According to HSE06, V14PdIr (space group Pm-3m) (remark: doubtful: the average over energy may be far from the value at the Fermi level itself, and can even change the other way) has a density of states within about 0.4 eV of the Fermi level of 0.855 states/eV per atom.
According to r2SCAN, ZrTiO4 (001) (space group P21) (10.2 Å film) has an ionization potential of 4.22 eV.
According to PET-OMAD-S (machine-learned potential), Ta5AlSi2 (space group I4/mcm) has a shear modulus (Hill average) of 113.1 GPa, a Young's modulus (Hill average) of 283.3 GPa, an elastic constant C11 of 358.6 GPa, an elastic constant C12 of 103.1 GPa, an elastic constant C13 of 119.7 GPa and an elastic constant C33 of 317.5 GPa.
At the HSE06 level, MgZn3Te4 (11-20) (space group P3m1) (4.3 Å film) shows a mean distance to the nearest neighbour of 2.600 Å, a distance between the film's outermost nuclei of 2.862 Å and a shortest distance between two atoms of 2.579 Å.
According to SevenNet-l3i5 (machine-learned potential), neutral V_O (site 6 of 7) in H2Ti6O13 (space group C2/m) (42-atom cell, from the pure elements) has a formation energy of 5.47 eV.
According to PET-MAD-S 1.6 (machine-learned potential), neutral V_F (6-fold site) in Cs2HgF5 (space group P4/mmm) (32-atom cell, from the pure elements) has a formation energy of 1.52 eV.
At the PBEsol level, ZrAuIn (11-20) (space group P63mc) (9.1 Å film) shows a work function of 4.53 eV.
At the v2-sregTM level, Ta5Nb2 (space group I4/mmm) shows a density of states within about 0.2 eV of the Fermi level of 1.376 states/eV per atom.
At the BLYP level, zircon-type YCrO4 (110) (5.0 Å film) shows a net magnetic moment of 0.17 μB per atom.
According to GAM, NiSe (0001) (space group P63/m) (3.7 Å film) has an electron affinity of 4.79 eV.
At the PBEsol level, Mo_Ag in orthorhombic AgCNS (1 in 8) shows a lattice constant a of 6.783 Å, a lattice constant b of 11.01 Å, a lattice constant c of 3.940 Å, a mean distance from the doped site to its nearest neighbour of 2.012 Å and a change in volume per atom of -7.166 %.
At the MS-PBEl level, Bi_Sn in Mg7InSn2 (space group I4/mmm) (25% Bi) shows a density of states within about 0.4 eV of the Fermi level of 0.298 states/eV per atom.